DFT results

polar orthorhombic HfO2 [Pca21], (Mg_Hf + Si_Hf) complex, charge -3, C1 symmetry, local vibrational mode: the 2nd highest of 2, mainly a stretch of O-Si
functional: RPBE at r2SCAN's lattice
remark: its lab check passed, but had no case like this; may lie within the host's longitudinal optical band
harmonic wavenumber: 776 cm-1

H/Si(100)-(2×1) at 1 ML coverage (one H on each dimerized Si), band of the umbrella of CH3 bonded to O (2 modes per cell) at the reacting site after the step Si-H* + SiPh(OMe)3 → Si-SiPh(OMe)2* + MeOH, 1.2 nm² per periodic cell
functional: r2SCAN+rVV10
remark: the product may have lower forms
intensity-weighted mean harmonic frequency: 1461 cm-1
harmonic frequency with H replaced by D: 1104 cm-1

α-cristobalite SiO2(101) with 4.9 single silanols per nm², band of the O-H stretch of weakly hydrogen-bonded OH bonded to Si (one mode per cell) at the reacting site before the step Hf-O-H* + ZnEt2 → Hf-O-ZnEt* + C2H6 (earlier: HfCl4 binds at O-H and loses Cl as HCl, then H2O replaces the grafted group's Cl with OH, releasing HCl (three times)), 1.6 nm² cell
functional: rev-vdW-DF2
remark: such values missed their lab check in r2SCAN+rVV10
harmonic wavenumber: 3637 cm-1

wurtzite GaN, (Cd_Ga + F_i) complex, charge -1, C1 but nearly Cs symmetry, local vibrational mode: the highest of 8, mostly of atoms other than the defect's F
functional: r²SCAN
harmonic wavenumber: 842 cm-1
mode wavenumber in the harmonic approximation (one N 2.34 Å from the defect's F labelled as ¹⁵N rather than ¹⁴N): 819 cm-1

clean Ru(0001) surface, band of the skeletal bend at N bonded to two C and Ru (mixed with the skeletal bend at Ru bonded to N and 9 Ru; one mode per cell) at the reacting site after the step SiH3(NiPr2) → SiH3* + NiPr2*, 1.0 nm² per periodic cell
functional: rev-vdW-DF2
remark: such values missed their lab check in r2SCAN+rVV10; the product may have lower forms
harmonic wavenumber: 526 cm-1

zircon (ZrSiO4), (P_Si + H_i) complex, charge -2, C1 symmetry, local vibrational mode: the 2nd highest of 2, a bend or wag of H across its bond to P
functional: r²SCAN
remark: the structure may be metastable in r2SCAN
harmonic wavenumber: 1517 cm-1

zircon-type HfSiO4, (N_O + Y_Hf) complex, charge 0, Cs symmetry, local vibrational mode: the only one, mainly a stretch of Si-N, in a phonon gap
functional: HSE06 at r2SCAN's lattice
remark: its lab check passed, but had no case like this
harmonic wavenumber: 836 cm-1

β-Si3N4(0001) with 6.0 NH2 and 6.0 NH per nm², band of the antisymmetric Si-N stretch of NH bonded to two Si (3 modes per cell) at the reacting site before the step N-H* + HfI4 → N-HfI3* + HI, 1.5 nm² cell
functional: PBEsol
remark: such values missed their lab check in r2SCAN+rVV10; less sure, as it couples to atoms that were held
intensity-weighted mean harmonic frequency: 934 cm-1

hydroxylated α-Al2O3(0001), with 15.3 bridging OH per nm², band of the O-H stretch of hydrogen-bonded OH bonded to two Al (2 modes per cell) at the reacting site before the step O-H* + (O)2MoF4* → (O)3MoF3* + HF (earlier: MoF6 binds at O-H and loses F as HF, then the grafted group loses F as HF to another O-H), 1.4 nm² cell
functional: PBEsol
remark: such values missed their lab check in r2SCAN+rVV10
intensity-weighted mean harmonic frequency: 3444 cm-1

zinc-blende SiGe [F-43m], (B_Ge + V_Si) complex, an ordered alloy, charge +1, C3v symmetry, local vibrational mode: the 3rd highest of 4, in a phonon gap
functional: RPBE at r2SCAN's lattice
remark: its lab check passed, but had no case like this
vibrational wavenumber in the harmonic approximation using a cell with 64 sites and a single k point: 280 cm-1

hexagonal La2O3 [P-3m1], Al on La's site next to interstitial H, charge +1, C1 but nearly Cs symmetry, local vibrational mode: the highest of 7, mainly a stretch of O-H
functional: RPBE at r2SCAN's lattice
harmonic wavenumber: 3373 cm-1

zinc-blende GaAs, (N_As + V_Ga) complex, charge -3, C3v symmetry, local vibrational mode: the 2nd highest of 2
functional: RPBE at r2SCAN's lattice
vibrational wavenumber in the harmonic approximation using a cell with 64 sites and a single k point: 303 cm-1